DFT results

At the r2SCAN+rVV10 level, RbKGa$_2$O$_4$ (space group Pbca) (temperature: 300) shows a mean κ$_{lat}$ at 300 K with no phonon–isotope scattering (r2SCAN phonon BTE) of 1.10 W/(m K), a four-phonon scattering fraction for heat-carrying modes at 300 K from the Boltzmann transport equation with r2SCAN of 30.3 % and a phonon MFP at 50% of cumulative κ$_L$ at 300 K from the Boltzmann transport equation with r2SCAN of 5.5 nm.
At the r2SCAN+U level, potassium tetratitanate (space group C2/m) (temperature: 300) shows a lattice thermal conductivity along the c axis at 300 K (BTE, r2SCAN+U) of 2.20 W/(m K).
According to DFT (LDA), Nb$_{12}$SnGe$_3$ (space group Fm$\bar{3}$) has a mass density of 9.04 g/cc, a ΔE vs. competing phases of 31 meV/atom and a total DOS at the Fermi energy of 1.43 per eV per atom.
At the DFT-r2SCAN level, Na2MgTe2 (space group Cmc21) shows a minimum principal piezoelectric strain coefficient for a field along the polar axis of -6.6 pC/N, a maximum thickness-shear electromechanical coupling coefficient k² of 3.7 %, a highest e$_{31}$,f of a substrate-clamped film of 0.22 C/m2 and a max. harvester FoM e$_{31}$,f²/ε of 0.6 GPa.
According to r2SCAN+rVV10, DyBiSbAsSe$_6$ (space group P2$_1$/m) (remark: 4f levels left out) has a calculated E$_g$^dir of 0.24 eV.
At the r2SCAN's bands fitted to HSE06's (with spin-orbit coupling) level, Se$_2$S (space group C2) (temperature: 600, bands: hse06, carriers: holes, doping: 19) shows a HSE06 band gap of the underlying bands, including spin–orbit coupling of 2.03 eV.
At the DFT-r2SCAN level, rock-salt magnesium selenide (space group Fm$\bar{3}$m) shows a calculated Kane energy at the minimum direct band gap of 17.05 eV.
According to r2SCAN+rVV10, LuAgZn$_2$Te$_4$ (space group R3m) has a mass density of 6.57 g/cc, a ΔE vs. competing phases of 26 meV/atom and a cohesive energy (E$_{coh}$) of 3.38 eV atom⁻¹.
According to DFT-PBEsol, Ba$_3$Pd$_2$S (space group Cmmm) has a net spin moment of 0.0 μB/atom.
At the strained cells' stresses (r2SCAN+rVV10) level, Cs$_2$NaPd$_3$IrTe$_6$ (space group R$\bar{3}$m) (temperature: 300, bands: hse06, carriers: holes, doping: 19) shows an AMSET input longitudinal modulus of 57 GPa.
According to DFT-r2SCAN, TaVWRe (space group F$\bar{4}$3m) has a net spin moment of 0.0 μB/atom.
At the DFT-PBEsol level, the (11-20) surface of InSn4 (space group P6/mmm) shows a work function Φ of 4.1 eV.
According to DFT-r2SCAN, zinc-blende beryllium selenide has a net spin moment of 0.0 μB/atom.
According to DFT-r2SCAN, Ga$_2$GeO$_5$ (space group Pbcm) has a formation energy per atom of -2.0 eV atom⁻¹.
According to phonons alone in r2SCAN, at 300 K, PtBe$_4$Al (space group F$\bar{4}$3m) has a mean free path of conduction electrons at 300 K with the r2SCAN meta-GGA of 9.2 nm.
According to the Bethe-Salpeter equation for an X-ray absorption spectrum (on r2SCAN's bands), ScRuNOF$_6$ (space group Aea2) has a BSE absorption cross-section at the first O K-edge peak of 7.29 Mb.
At the DFT-PBEsol level, Dy$_2$Ni$_2$Pb (space group P4/mbm) shows a shear modulus μ of 38 GPa and a Young's modulus E of 99 GPa.
According to a calculation of effective masses (r2SCAN on HSE06+D3's structure, without spin-orbit coupling), NaLiTe (space group P4/nmm) has an abs(E$_c$↑ − E$_c$↓) of 0.00 eV, a vertical energy gap from the conduction band edge to the next band up of 0.28 eV, a smallest separation ΔE$_{min}$ to the next band for near-edge hole states of 0.00 eV, a hole effective mass in the lightest direction of 1.31 m₀, a largest principal effective mass of holes of 1.49 m₀ and a splitting between the spin-up and spin-down valence band maxima of 0.00 eV.
According to DFT-r2SCAN, K$_4$Mg$_2$ZrTiSi$_4$ (space group P$\bar{4}$2m) has a mass density of 2.29 g/cc, a ΔE vs. competing phases of 173 meV/atom and a cohesive energy (E$_{coh}$) of 3.19 eV atom⁻¹.
According to r2SCAN+U, Pt$_2$VO$_6$ (space group P2/m) has a mass density of 9.03 g/cc and a ΔE vs. competing phases of 29 meV/atom.
According to DFT-r2SCAN, CsHg2AlTe4 (space group P3121) has a net spin moment of 0.0 μB/atom.
At the r2SCAN+rVV10 level, Sr$_3$PbSe$_2$S$_2$ (space group P4/mmm) shows a formation energy per atom of -2.0 eV atom⁻¹.
According to DFT-PBEsol, HfNiPtBe$_3$ (space group P2$_1$3) has a mass density of 11.35 g/cc and a ΔE vs. competing phases of -70 meV/atom.
According to DFT-r2SCAN, OsTc$_7$N$_4$ (space group P6$_3$/mmc) has a net spin moment of 0.0 μB/atom.